Simulation summary

Crystal & Space group & Case & Theory & Remark & Result \\
\hline
epsilon-MoO3 & - & silicon incorporated on the oxygen sublattice (Si(O)) (site 3 of 3), site fraction 1/24 & r2SCAN+rVV10 & - & calculated gap between the highest occupied and lowest unoccupied levels 0.000 eV \\
trigonal Ga3AlN2P2 & No. 156 & carbon incorporated on the nitrogen sublattice (C(N)) (next to 1 Al and 3 Ga), site fraction 1/8 & LDA & - & calculated gap between the highest occupied and lowest unoccupied levels 0.000 eV \\
triclinic CsMnTe2 & No. 2 & cadmium incorporated on the manganese sublattice (Cd(Mn)), site fraction 1/8 & r2SCAN+rVV10 & doubtful: the moment doesn't fit the electron count, so bands are partly filled on this k-mesh & calculated gap between the highest occupied and lowest unoccupied levels 0.000 eV \\
monoclinic Al6NAsSb4 & No. 5 & selenium incorporated on the antimony sublattice (Se(Sb)) (site 1 of 4), site fraction 1/16 & TM & - & calculated gap between the highest occupied and lowest unoccupied levels 0.000 eV \\
trigonal In3AlAs4 & No. 156 & neutral arsenic-on-aluminum antisite (As(Al)), calculated in a cell of 32 atoms & r2SCAN+rVV10 & - & calculated gap between the highest occupied and lowest unoccupied levels 0.000 eV \\
triclinic KMgH9C2O10 & No. 2 & neutral hydrogen vacancy (V(H)) (site 4 of 5), calculated in a cell of 46 atoms & DD-RSH-CAM & - & calculated gap between the highest occupied and lowest unoccupied levels 7.277 eV; total magnetic moment per cell 1 Bohr magnetons; maximum spin magnetic moment on a single atom 0.448 Bohr magnetons \\
orthorhombic TlCuZrSe3 & No. 63 & neutral interstitial zirconium (Zr(i)), calculated in a cell of 36 atoms & PBEsol & - & calculated gap between the highest occupied and lowest unoccupied levels 0.000 eV \\
TiSn2PtSe8 & P3m1 & In substituting for Sn (site 1 of 2), 1 in 6 & r2SCAN+rVV10 & - & calculated gap between the highest occupied and lowest unoccupied levels 0.000 eV \\
Ti6Ga2O & Fm-3m & - & PBEsol & - & calculated gap between the highest occupied and lowest unoccupied levels 0.000 eV \\
monoclinic AgSn2As3 & No. 9 & sulfur incorporated on the arsenic sublattice (S(As)) (site 1 of 3), site fraction 1/18 & HSE06 & - & calculated gap between the highest occupied and lowest unoccupied levels 0.000 eV \\
tetragonal Ga2SbBi & No. 115 & tin incorporated on the bismuth sublattice (Sn(Bi)), site fraction 1/8 & HSE06 & - & calculated gap between the highest occupied and lowest unoccupied levels 0.000 eV \\
Ge7S2Se3Te2 & Cm & neutral S vacancy (site 2 of 2), 42-atom cell & PBEsol & - & calculated gap between the highest occupied and lowest unoccupied levels 0.000 eV \\
monoclinic TlCuBiCl6 & No. 5 & neutral oxygen in an interstitial position (O(i)), calculated in a cell of 27 atoms & HSE06 & - & calculated gap between the highest occupied and lowest unoccupied levels 2.210 eV; total magnetic moment per cell 3 Bohr magnetons; maximum spin magnetic moment on a single atom 0.664 Bohr magnetons \\
Rb3SbF6 & R3 & Sn substituting for Sb, 1 in 4 & RS-DDH & - & calculated gap between the highest occupied and lowest unoccupied levels 3.673 eV; total magnetic moment per cell 1 Bohr magnetons; maximum spin magnetic moment on a single atom 0.265 Bohr magnetons \\
triclinic CuZn3InS5 & No. 1 & chlorine incorporated on the sulfur sublattice (Cl(S)) (site 2 of 10), Cl doping level: 5% & SCAN0 & - & calculated gap between the highest occupied and lowest unoccupied levels 1.638 eV; total magnetic moment per cell 1 Bohr magnetons; maximum spin magnetic moment on a single atom 0.280 Bohr magnetons \\
monoclinic Na2ScCrSe4 & No. 10 & cobalt incorporated on the chromium sublattice (Co(Cr)), site fraction 1/4 & r2SCAN & - & calculated gap between the highest occupied and lowest unoccupied levels 0.000 eV \\
Hg6SSe5 & P1 & Br substituting for Se (site 5 of 5), 1 in 10 & HSE06 & - & calculated gap between the highest occupied and lowest unoccupied levels 0.000 eV \\
Cd7S3SeTe3 & Cm & Sb substituting for Te (site 1 of 3), 1 in 9 & r2SCAN+D4 & - & calculated gap between the highest occupied and lowest unoccupied levels 0.000 eV \\
orthorhombic In2AlP3 & No. 21 & neutral phosphorus vacancy (V(P)) (next to 1 Al and 3 In), calculated in a cell of 24 atoms & HSE06 & - & calculated gap between the highest occupied and lowest unoccupied levels 0.000 eV \\
trigonal W4Se3Te5 & No. 156 & antimony incorporated on the tellurium sublattice (Sb(Te)) (site 3 of 5), site fraction 1/15 & r2SCAN+rVV10 & - & calculated gap between the highest occupied and lowest unoccupied levels 0.000 eV \\
In6Ga6PN9As2 & Pm & close pair & HSE06 & - & calculated gap between the highest occupied and lowest unoccupied levels 0.000 eV \\
SnSiGe2 & P3m1 & Al substituting for Sn (site 1 of 4), 1 in 12 & r2SCAN & - & calculated gap between the highest occupied and lowest unoccupied levels 0.000 eV \\
monoclinic Zn2Sn2As3Sb & No. 5 & gold incorporated on the zinc sublattice (Au(Zn)), site fraction 1/8 & HSE06 & - & calculated gap between the highest occupied and lowest unoccupied levels 0.000 eV \\
trigonal Sn3Ge3Se5Te & No. 156 & lead incorporated on the tin sublattice (Pb(Sn)) (site 2 of 3), site fraction 1/9 & vdW-DF3-opt1 & - & calculated gap between the highest occupied and lowest unoccupied levels 0.200 eV \\